First-principles data

r2SCAN meta-GGA run on NaLa8Ag7O16 (P-1), (-112) surface finished: specific surface energy = 0.6 J/m^2
r2SCAN meta-GGA run on Zn2InPN4 (230) (No. 31) finished: specific surface energy = 1.4 J/m^2
r2SCAN+rVV10 run on YScAl (131) (No. 63) (remark: perhaps lowered by a distortion) finished: specific surface energy = 1.4 J/m^2
r2SCAN+rVV10 run on Cs2SiS3 (C2/m), (001) surface finished: specific surface energy = 0.3 J/m^2
r2SCAN meta-GGA run on NdPt (Pnma), (101) surface finished: specific surface energy = 1.1 J/m^2
r2SCAN meta-GGA run on Pd7B3 (10-11) (No. 186) finished: specific surface energy = 1.6 J/m^2
r2SCAN meta-GGA run on La5CuPb3 (10-12) (No. 193) (remark: perhaps lowered by a distortion) finished: specific surface energy = 0.8 J/m^2
r2SCAN meta-GGA run on Nb6Cu7 (02-21) (No. 166) finished: specific surface energy = 2.2 J/m^2
r2SCAN meta-GGA run on clinopyroxene MgGeO3 (C2/c), (22-1) surface finished: specific surface energy = 1.2 J/m^2
r2SCAN meta-GGA run on Sc2PtSi (111) (No. 225) (remark: perhaps lowered by a distortion) finished: specific surface energy = 1.0 J/m^2
r2SCAN meta-GGA run on Cd4ZnO5 (R3m), (11-20) surface finished: specific surface energy = 0.8 J/m^2
r2SCAN meta-GGA run on Zr2Ta3Ga2Ge2 (100) (No. 14) finished: specific surface energy = 1.8 J/m^2
r2SCAN meta-GGA run on Ba4Bi3 (332) (No. 220) finished: specific surface energy = 0.5 J/m^2
r2SCAN meta-GGA run on Ca4PtO6 (21-31) (No. 167) finished: specific surface energy = 1.3 J/m^2
r2SCAN meta-GGA run on SrTi5O11 (P21/c), (11-1) surface finished: specific surface energy = 0.9 J/m^2
r2SCAN meta-GGA run on La4O4SeS2 (001) (No. 38) finished: specific surface energy = 0.9 J/m^2